Computed values

When a neutral Nb vacancy in Ta2NbC3 [P-3m1] (48-atom cell) is calculated with r2SCAN+SOC, the near-Fermi-level density of states (DOS, window half-width ≈ 0.4 eV) is 0.294 states/eV per atom. We ran EAM (force field) on a (1 1 0) slab of Ti3WNi2 [P4/mmm, no. 123] (8.7 Å thick layer) and found that its surface energy σ is 1.75 J/m². When Cu2NiSiO5 [C2/m, no. 12] is calculated with r2SCAN+rVV10, the magnetic moment is 0.44 μ_B/atom. When TiCo2Ni [P4/mmm, no. 123] is calculated with BEEF-vdW, the near-Fermi-level density of states (DOS, window half-width ≈ 0.4 eV) is 0.863 states/eV per atom, the degree of spin polarisation around EF is -61.56 % and the max. atomic spin moment ms is 1.030 μB. We ran HISS on MgAg8Sn2 [P-1, no. 2] and found that its near-Fermi-level density of states (DOS, window half-width ≈ 0.4 eV) is 0.232 states/eV per atom. When neutral N at an interstitial site in RhPt2Zn4 [I4/mmm, no. 139] (pure-element reservoirs, 28-atom supercell) is calculated with PET-OMat-S (machine-learned potential) (remark: doubtful: it relaxed to a cell whose proportions differ from the given one's by over 8%), the formation energy is 2.30 eV. When a (11-20) slab of ordered In0.75Al0.25As [P3m1, no. 156] (4.2 Å thick layer) is calculated with HSE06, the computed Eg (direct) is 2.554 eV. When a (10-11) slab of FeNi6 [R-3, no. 148] (4.1 Å thick layer) is calculated with HLE17 (remark: doubtful), the degree of spin polarisation around EF is -78.79 %.